Calculated properties

| formula | system | functional | remark | result |
|---|---|---|---|---|
| the Al adatom on fcc Al(110) | ideal cut | r2SCAN meta-GGA | not checked against measurements; this ideal face wouldn't be stable in equilibrium | Vineyard attempt frequency (across [-110]) 17 THz; magnitude of the saddle's imaginary frequency (across [-110]) 1.5 THz |
| surface Os vacancy on Os/Si-terminated OsSi(110) (CsCl structure) | ideal bulk termination | r2SCAN meta-GGA | not checked against measurements; uses lower magnetic states in which it wasn't relaxed; this ideal face wouldn't be stable in equilibrium | Vineyard attempt frequency (along [001]) 1.1 THz; magnitude of the saddle's imaginary frequency (along [001]) 1.6 THz |
| adsorbed Lu atom on Lu/Si-terminated LuSi(001) (CrB structure) | ideal bulk termination | r2SCAN meta-GGA | not checked against measurements; uses lower magnetic states in which it wasn't relaxed; this ideal face wouldn't be stable in equilibrium | Vineyard attempt frequency (across [100]) 8.6 THz; magnitude of the saddle's imaginary frequency (across [100]) 0.6 THz |
| vacancy V_Ti on Si-terminated TiSi$_2$(111) (Strukturbericht C54) | ideal cut, with a the shortest axis and c the longest | r2SCAN meta-GGA | not checked against measurements; a lower path may exist; uses lower magnetic states in which it wasn't relaxed; another, rearranged cut of this plane is lower | Vineyard attempt frequency (across [-110]) 29 THz; magnitude of the saddle's imaginary frequency (across [-110]) 2.8 THz |
| Si adatom on the Rh/Si-terminated (101) surface of MnP-type RhSi | most stable of the surface-atom displacements tried in the original surface cell | r2SCAN meta-GGA | not checked against measurements; a lower path may exist | Vineyard attempt frequency (across [010]) 3.7 THz; magnitude of the saddle's imaginary frequency (across [010]) 3.0 THz |
| adsorbed Ir atom on Ir/Si-terminated IrSi(010) (MnP structure) | ideal bulk termination | r2SCAN meta-GGA | not checked against measurements; the perfect crystal would probably distort at 0 K; may include the magnetism of the slab's underside; uses lower magnetic states in which it wasn't relaxed; this ideal face wouldn't be stable in equilibrium; the crystal distorts easily, so it may depend on the cell | Vineyard attempt frequency (along [100]) 6.1 THz; magnitude of the saddle's imaginary frequency (along [100]) 1.8 THz |